adsorbate-free W(110) surface, ordered monolayer of the carboxylic acid C7H6O2 (R-COOH → RCOO* + ½ H2, R = phenyl) by BEEF-vdW on rev-vdW-DF2 geometries (remark: this kind of calculation missed its lab check; at one density or more, a carboxylate has bent over, and binds through its carbon too; at one density or more, a ring has leant over, and binds through its carbons) => packing density with the lowest energy per molecule (out of 3.54, 4.04 and 4.72) 4.72 molecules/nm²
bare Cu(110), ordered monolayer of the phosphonic acid C18H39O3P (R-PO(OH)2 → RPO3H* + ½ H2, R = octadecyl) by optB88-vdW on rev-vdW-DF2 geometries (remark: this kind of calculation missed its lab check) => packing density with the lowest energy per molecule (out of 3.19, 3.72 and 4.46) 4.46 molecules/nm²
wurtzite ZnO, clean (10$\bar{1}$0) surface, ordered monolayer of the thiol C6H5F9S (R-SH → RS* + H*, R = 1H,1H,2H,2H-perfluorohexyl, H* on a surface anion) by BEEF-vdW on rev-vdW-DF2 geometries (remark: this kind of calculation missed its lab check) => packing density with the lowest energy per molecule (out of 1.99, 2.39 and 2.98) 1.99 molecules/nm²
adsorbate-free Ti(0001) surface, ordered monolayer of the carboxylic acid C5H10O2 (R-COOH → RCOO* + ½ H2, R = butyl) by optB88-vdW on rev-vdW-DF2 geometries (remark: this kind of calculation missed its lab check; r2SCAN+rVV10's magnetism here may be an artefact; at one density or more, a carboxylate has bent over, and binds through its carbon too; at one density or more, without spin, though the layer may be magnetic) => packing density with the lowest energy per molecule (out of 3.85, 4.49 and 5.39) 3.85 molecules/nm²
adsorbate-free Au(111) surface, ordered monolayer of the carboxylic acid C12H22O2 (R-COOH → RCOO* + ½ H2, R = undec-10-enyl) by BEEF-vdW on rev-vdW-DF2 geometries (remark: this kind of calculation missed its lab check; without the herringbone reconstruction) => packing density with the lowest energy per molecule (out of 3.92, 4.58 and 5.49) 3.92 molecules/nm²
uncoated W$_2$N(001) in the tetragonal β-Mo$_2$N structure type, ordered monolayer of the carboxylic acid C5H10O2 (R-COOH → RCOO* + ½ H2, R = butyl) by optB88-vdW on rev-vdW-DF2 geometries (remark: this kind of calculation missed its lab check) => packing density with the lowest energy per molecule (out of 3.64 and 5.46) 3.64 molecules/nm²
adsorbate-free Ta(110) surface, ordered monolayer of the carboxylic acid C7H5F9O2 (R-COOH → RCOO* + ½ H2, R = 1H,1H,2H,2H-perfluorohexyl) by optB88-vdW on rev-vdW-DF2 geometries (remark: this kind of calculation missed its lab check; at one density or more, a carboxylate has bent over, and binds through its carbon too) => packing density with the lowest energy per molecule (out of 2.61, 3.26 and 3.72) 3.26 molecules/nm²
bare WC(0001), ending in W, ordered monolayer of the amine C4H11N (R-NH2 → RNH2*, R = butyl) by optB88-vdW on rev-vdW-DF2 geometries (remark: this kind of calculation missed its lab check) => packing density with the lowest energy per molecule (out of 3.9, 4.55 and 5.47) 3.90 molecules/nm²
adsorbate-free Al(111) surface, ordered monolayer of the thiol C11H24OS (R-SH → RS* + ½ H2, R = 11-hydroxyundecyl) by r²SCAN+rVV10 on rev-vdW-DF2 geometries (remark: this kind of calculation missed its lab check) => packing density with the lowest energy per molecule (out of 3.63, 4.15 and 4.84) 3.63 molecules/nm²
clean MgO(100) surface, ordered monolayer of the carboxylic acid C7H6O2 (R-COOH → RCOO* + H*, R = phenyl, H* on a surface anion) by rev-vdW-DF2 (remark: this kind of calculation missed its lab check) => packing density with the lowest energy per molecule (out of 3.25, 3.79 and 4.55) 3.79 molecules/nm²
bare monoclinic HfO2(001), ordered monolayer of the carboxylic acid C7H5F9O2 (R-COOH → RCOO* + H*, R = 1H,1H,2H,2H-perfluorohexyl, H* on a surface anion) by BEEF-vdW on rev-vdW-DF2 geometries (remark: this kind of calculation missed its lab check; at one density or more, includes a rearrangement of the surface) => packing density with the lowest energy per molecule (out of 1.9, 2.53 and 3.79) 1.90 molecules/nm²
adsorbate-free Ni(111) surface, ordered monolayer of the sulfonic acid C8H18O3S (R-SO3H → RSO3* + ½ H2, R = octyl) by r²SCAN+rVV10 on rev-vdW-DF2 geometries (remark: this kind of calculation missed its lab check) => packing density with the lowest energy per molecule (out of 3.21, 3.85 and 4.81) 4.81 molecules/nm²
bare tetragonal SrTiO3(001), SrO-ended, ordered monolayer of the sulfonic acid C18H38O3S (R-SO3H → RSO3* + H*, R = octadecyl, H* on a surface anion) by BEEF-vdW on rev-vdW-DF2 geometries (remark: this kind of calculation missed its lab check) => packing density with the lowest energy per molecule (out of 2.2, 3.3 and 4.95) 2.20 molecules/nm²
adsorbate-free Co(0001) surface, ordered monolayer of the phosphonic acid C12H24F3O3P (R-PO(OH)2 → RPO3H* + ½ H2, R = 12,12,12-trifluorododecyl) by r²SCAN+rVV10 on rev-vdW-DF2 geometries (remark: this kind of calculation missed its lab check) => packing density with the lowest energy per molecule (out of 3.17, 3.81 and 4.76) 3.81 molecules/nm²
clean ZrN(100) surface, ordered monolayer of the carboxylic acid C11H5F17O2 (R-COOH → RCOO* + ½ H2, R = 1H,1H,2H,2H-perfluorodecyl) by r²SCAN+rVV10 on rev-vdW-DF2 geometries (remark: this kind of calculation missed its lab check) => packing density with the lowest energy per molecule (out of 2.73, 3.18 and 3.82) 2.73 molecules/nm²
(0001) surface of β-Si$_3$N$_4$ with OH and NH coverages of 6.0 and 6.0 nm⁻², ordered monolayer of the silanetriol C11H24O3Si (O-H* + R-Si(OH)3 → O-Si(OH)2R* + H2O, R = undec-10-enyl) by BEEF-vdW on rev-vdW-DF2 geometries (remark: this kind of calculation missed its lab check; the silanes aren't cross-linked) => packing density with the lowest energy per molecule (out of 2 and 4) 2.00 molecules/nm²
clean RuO$_2$(110) surface, ordered monolayer of the carboxylic acid C9H18O2 (R-COOH → RCOO* + H*, R = octyl, H* on a surface anion) by optB88-vdW on rev-vdW-DF2 geometries (remark: this kind of calculation missed its lab check; r2SCAN+rVV10's magnetism here may be an artefact; at one density or more, not every molecule is bonded to the surface; at one density or more, protons moved, so the layer isn't quite the equation's product; at one density or more, without spin, though the layer may be magnetic) => packing density with the lowest energy per molecule (out of 2.55, 3.4 and 5.1) 2.55 molecules/nm²
clean RuAl(110) surface, ordered monolayer of the thiol C12H26S (R-SH → RS* + ½ H2, R = dodecyl) by optB88-vdW on rev-vdW-DF2 geometries (remark: this kind of calculation missed its lab check; r2SCAN+rVV10's magnetism here may be an artefact) => packing density with the lowest energy per molecule (out of 3.19, 3.99 and 5.32) 3.99 molecules/nm²
bare Pd(111), ordered monolayer of the amine C10H6F17N (R-NH2 → RNH2*, R = 1H,1H,2H,2H-perfluorodecyl) by rev-vdW-DF2 (remark: this kind of calculation missed its lab check; r2SCAN+rVV10's magnetism here may be an artefact) => packing density with the lowest energy per molecule (out of 2.54, 3.05 and 3.81) 2.54 molecules/nm²
hydroxylated rutile SnO2(110), with 4.7 terminal OH and 4.7 bridging OH per nm², ordered monolayer of the silanetriol C12H28O3Si (O-H* + R-Si(OH)3 → O-Si(OH)2R* + H2O, R = dodecyl) by BEEF-vdW on rev-vdW-DF2 geometries (remark: this kind of calculation missed its lab check; sensitive to the slab's thickness; the silanes aren't cross-linked; at one density or more, includes a rearrangement of the surface) => packing density with the lowest energy per molecule (out of 3.11 and 4.66) 3.11 molecules/nm²
bare TiN(100), ordered monolayer of the sulfonic acid C4H10O3S (R-SO3H → RSO3* + ½ H2, R = butyl) by BEEF-vdW on rev-vdW-DF2 geometries (remark: this kind of calculation missed its lab check) => packing density with the lowest energy per molecule (out of 3.2, 3.74 and 4.48) 3.20 molecules/nm²
adsorbate-free Pt(111) surface, ordered monolayer of the alcohol C12H26O (R-OH → RO* + ½ H2, R = dodecyl) by r²SCAN+rVV10 on rev-vdW-DF2 geometries (remark: this kind of calculation missed its lab check) => packing density with the lowest energy per molecule (out of 3.75, 4.28 and 5) 3.75 molecules/nm²
SiO$_2$(0001) (α-quartz, 9.7 geminal SiOH/nm²), ordered monolayer of the aminosilane C15H36N2Si (O-H* + R-SiMe2(NMe2) → O-SiMe2R* + HNMe2, R = 11-aminoundecyl) by BEEF-vdW on rev-vdW-DF2 geometries (remark: this kind of calculation missed its lab check) => packing density with the lowest energy per molecule (out of 1.95, 2.44 and 3.25) 1.95 molecules/nm²
bare NiAl(110), ordered monolayer of the carboxylic acid C3H6O2 (R-COOH → RCOO* + ½ H2, R = ethyl) by r²SCAN+rVV10 on rev-vdW-DF2 geometries (remark: this kind of calculation missed its lab check) => packing density with the lowest energy per molecule (out of 3.46 and 4.33) 3.46 molecules/nm²